Calculations on gallium-site cadmium complexed with gallium-site magnesium in wurtzite GaN (0 charge state, spin-1, near-Cs symmetry) with r2SCAN on HSE06 geometries yield a total cadmium spin population of 0.07 electrons, a total gallium spin population of -0.05 electrons, a total magnesium spin population of 0.00 electrons and a total nitrogen spin population of 1.98 electrons.

With LAK on r2SCAN geometries, we obtain for an O atom (bonded to 2 Ga and 2 Zn; 3.45 Å from the defect) at interstitial H (charge +1; as a hydroxyl; nearest metals Ga at 2.4 Å, Zn at 2.5 Å, In at 2.6 Å, In at 2.8 Å and Zn at 3.4 Å) in amorphous In-Ga-Zn-O (In:Ga:Zn = 1:4:1) (remark: such values missed their lab check; a learned potential made the glass; the sign means little, as η is near 1) a ¹⁷O quadrupolar coupling constant C_Q of 4.16 MHz.